First-principles data

* monoclinic Hf$_2$Ni$_2$Zn$_3$ (C2/m), (0 0 1) facet, d$_{slab}$ = 11.6 Å: TASK density of states within about 0.2 eV of the Fermi energy 0.453 states/eV per atom